First-principles data

NiMgAs (F-43m) (on the lattice of NiZnAs) was studied in PET-OMat-S (machine-learned potential), where its speed of sound (longitudinal, polycrystalline) equals 5.673 km/s, its transverse elastic wave velocity in the polycrystal equals 2.937 km/s and its Debye temperature ΘD from the average sound velocity equals 394.4 K. Within optPBE-vdW, C15 PuNi2 (Fd-3m) (remark: doubtful: the cell is unstable against strain in DFT) is found to have a speed of sound (longitudinal, polycrystalline) of 3.779 km/s, a transverse elastic wave velocity in the polycrystal of 1.906 km/s and a Debye temperature ΘD from the average sound velocity of 256.7 K. Within SevenNet-0+D3(BJ) (machine-learned potential), cubic perovskite KTaO3 (initialized in Pm-3m symmetry) is found to have a speed of sound (longitudinal, polycrystalline) of 7.075 km/s, a transverse elastic wave velocity in the polycrystal of 4.102 km/s and a Debye temperature ΘD from the average sound velocity of 578.1 K. When KTaO3 (Pm-3m) is measured, the Debye temperature is 311 K (single crystal). TaPt2Ni (I4/mmm) was studied in DFT-r2SCAN, where its speed of sound (longitudinal, polycrystalline) equals 4.921 km/s, its transverse elastic wave velocity in the polycrystal equals 2.592 km/s and its Debye temperature ΘD from the average sound velocity equals 354.0 K. Within PET-OMat-S (machine-learned potential), CaGeSe2 (Fd-3m) is found to have a speed of sound (longitudinal, polycrystalline) of 4.657 km/s, a transverse elastic wave velocity in the polycrystal of 2.734 km/s and a Debye temperature ΘD from the average sound velocity of 308.5 K. Within PET-OMat-S (machine-learned potential), NbRu2Li (Fm-3m, No. 225) (at the lattice parameters of NbRu2Zn) is found to have a speed of sound (longitudinal, polycrystalline) of 5.138 km/s, a transverse elastic wave velocity in the polycrystal of 2.450 km/s and a Debye temperature ΘD from the average sound velocity of 333.5 K. Within DFT-PBEsol, Mn4PtPdNi2 (Cmmm, No. 65) (P = 10 GPa) is found to have a speed of sound (longitudinal, polycrystalline) of 6.188 km/s, a transverse elastic wave velocity in the polycrystal of 3.420 km/s and a Debye temperature ΘD from the average sound velocity of 504.3 K. Within PET-OMat-S (machine-learned potential), SrB6 (Pm-3m, No. 221) is found to have a speed of sound (longitudinal, polycrystalline) of 9.388 km/s, a transverse elastic wave velocity in the polycrystal of 5.786 km/s and a Debye temperature ΘD from the average sound velocity of 866.6 K. In experiments on it, the Debye temperature is 889 K. Within DFT-r2SCAN, Zr2Co3NiSi4 (C222, No. 21) is found to have a speed of sound (longitudinal, polycrystalline) of 7.183 km/s, a transverse elastic wave velocity in the polycrystal of 4.161 km/s and a Debye temperature ΘD from the average sound velocity of 579.1 K. Within DFT-PBEsol, CoPdNi4 (C2/m) is found to have a speed of sound (longitudinal, polycrystalline) of 6.028 km/s, a transverse elastic wave velocity in the polycrystal of 3.201 km/s and a Debye temperature ΘD from the average sound velocity of 476.2 K. Sc5Co4Sn (P4/mmm, No. 123) was studied in DFT-r2SCAN (remark: doubtful: it relaxed to a cell whose proportions differ from the given one's by over 8%), where its speed of sound (longitudinal, polycrystalline) equals 5.457 km/s, its transverse elastic wave velocity in the polycrystal equals 3.169 km/s and its Debye temperature ΘD from the average sound velocity equals 407.0 K. Within DFT-r2SCAN, FeMn2Si2 (Immm, No. 71) (at the lattice parameters of FeTi2Si2) is found to have a speed of sound (longitudinal, polycrystalline) of 4.260 km/s, a transverse elastic wave velocity in the polycrystal of 2.329 km/s and a Debye temperature ΘD from the average sound velocity of 323.2 K. Sr6TaO8 (Fm-3m, No. 225) was studied in SevenNet-l3i5 (machine-learned potential), where its speed of sound (longitudinal, polycrystalline) equals 4.933 km/s, its transverse elastic wave velocity in the polycrystal equals 2.749 km/s and its Debye temperature ΘD from the average sound velocity equals 347.5 K. Within EAM (force field), TaMo (Fd-3m, No. 227) is found to have a speed of sound (longitudinal, polycrystalline) of 5.065 km/s, a transverse elastic wave velocity in the polycrystal of 2.608 km/s and a Debye temperature ΘD from the average sound velocity of 340.7 K. Within PET-OMat-S (machine-learned potential), NbNi7 (Fm-3m) is found to have a speed of sound (longitudinal, polycrystalline) of 5.787 km/s, a transverse elastic wave velocity in the polycrystal of 2.975 km/s and a Debye temperature ΘD from the average sound velocity of 438.0 K. NiAl2 (Fm-3m, No. 225) (at the lattice parameters of PdAl2) was studied in PET-OMat-S (machine-learned potential), where its speed of sound (longitudinal, polycrystalline) equals 5.600 km/s, its transverse elastic wave velocity in the polycrystal equals 3.296 km/s and its Debye temperature ΘD from the average sound velocity equals 419.0 K. Within DFT-PBEsol, MnZn2 (P4/mmm) (remark: not the ground state) is found to have a speed of sound (longitudinal, polycrystalline) of 4.571 km/s, a transverse elastic wave velocity in the polycrystal of 2.491 km/s and a Debye temperature ΘD from the average sound velocity of 327.7 K. Within EAM (force field), Mo15Co (Pm-3m) is found to have a speed of sound (longitudinal, polycrystalline) of 6.299 km/s, a transverse elastic wave velocity in the polycrystal of 3.405 km/s and a Debye temperature ΘD from the average sound velocity of 454.1 K. Within SevenNet-0 (machine-learned potential), antiperovskite Yb3AlC (Pm-3m) is found to have a speed of sound (longitudinal, polycrystalline) of 2.877 km/s, a transverse elastic wave velocity in the polycrystal of 1.633 km/s and a Debye temperature ΘD from the average sound velocity of 183.6 K. Within DFT-PBEsol, CoCu5 (P2/m, No. 10) (at the lattice parameters of AlCu5) is found to have a speed of sound (longitudinal, polycrystalline) of 4.722 km/s, a transverse elastic wave velocity in the polycrystal of 2.378 km/s and a Debye temperature ΘD from the average sound velocity of 348.5 K. LuCr4Cu3O12 (Im-3, No. 204) was studied in SevenNet-0 (machine-learned potential), where its speed of sound (longitudinal, polycrystalline) equals 6.738 km/s, its transverse elastic wave velocity in the polycrystal equals 3.156 km/s and its Debye temperature ΘD from the average sound velocity equals 490.9 K. Within DFT-PBEsol, Ni6Cu2Zn (Fmmm, No. 69) is found to have a speed of sound (longitudinal, polycrystalline) of 5.785 km/s, a transverse elastic wave velocity in the polycrystal of 2.990 km/s and a Debye temperature ΘD from the average sound velocity of 450.9 K. Co4RhNi (P-6m2, No. 187) was studied in r2SCAN+rVV10, where its speed of sound (longitudinal, polycrystalline) equals 6.247 km/s, its transverse elastic wave velocity in the polycrystal equals 3.308 km/s and its Debye temperature ΘD from the average sound velocity equals 491.4 K. FeNi7B4 (Cmm2, No. 35) was studied in DFT-PBEsol, where its speed of sound (longitudinal, polycrystalline) equals 7.195 km/s, its transverse elastic wave velocity in the polycrystal equals 3.732 km/s and its Debye temperature ΘD from the average sound velocity equals 609.1 K.